First-principles data

O vacancy near the interface of amorphous HfO2 on single-layer WS2, within amorphous HfO2 at 3.0 Å from interface 2, bonded neighbors of site: 4 Hf, E_F − E_V(monolayer WS2) = 0, vs. molecular O2 by HSE06+D3(BJ) (remark: one site in one model; not checked against measurements) -> formation energy of the defect with charge q = +1 4.14 eV, formation energy of the defect with charge q = 0 6.51 eV
SiH2CH3 adsorbed on Si-terminated Mo3Si(110) precovered with 8.9 Si per nm², 1.35 nm² cell by r2SCAN+rVV10//rev-vdW-DF2 (remark: the same calculation in rev-vdW-DF2 missed its lab check on clean surfaces) -> energy of formation from CH4(g), SiH4(g) and H2(g) -0.73 eV, adsorption energy difference from the bare surface (positive if weaker) 0.46 eV
H(ads) on Ru(10-15) precovered by 1,3-cyclohexadiene at 1.2 molecules per nm², 1.69 nm² cell, chd: 1,3-cyclohexadiene by RPBE//rev-vdW-DF2 (remark: the same calculation in rev-vdW-DF2 missed its lab check on clean surfaces) -> formation energy relative to H2(g) -0.50 eV
Ir(CH2CH)(acac) adsorbate on Ir(100), acac: acetylacetonate by rev-vdW-DF2 (remark: this method missed its lab check) -> E_f (vs. Ir(s), CH4(g), H2O(g), H2(g)) 5.51 eV